Simulation summary

| formula | space group | system | functional | remark | result |
|---|---|---|---|---|---|
| BNi | #63 | at the r2SCAN equilibrium geometry, lattice constants ordered a < c < b | HSE06 + Boltzmann transport with a constant mean free path | the same calculation in r2SCAN missed its lab check | 295 K ordinary Hall coeff. (low field, B along a, − for electrons, + for holes) 0.677 ×10⁻¹⁰ m³/C; ordinary low-field Hall coefficient RH for B ∥ b at 295 K (negative for electrons) 3.01 ×10⁻¹⁰ m³/C; low-field ordinary Hall coefficient RH at 295 K for B ∥ c 0.112 ×10⁻¹⁰ m³/C; 295 K ordinary Hall coeff. (low field, avg. over directions, − for electrons, + for holes) 1.27 ×10⁻¹⁰ m³/C |
| θ-NTa | - | - | RPBE + Boltzmann transport with electron-phonon scattering | the same calculation in r2SCAN missed its lab check on Hall coefficients for a constant mean free path | 295 K ordinary Hall coeff. (low field, B along a, − for electrons, + for holes) 401 ×10⁻¹⁰ m³/C; low-field ordinary Hall coefficient RH at 295 K for B ∥ c 355 ×10⁻¹⁰ m³/C; 295 K ordinary Hall coeff. (low field, avg. over directions, − for electrons, + for holes) 386 ×10⁻¹⁰ m³/C; Hall mobility μH limited by electron-phonon scattering (T = 295 K, from orientationally averaged quantities) 1200 cm²/(V s) |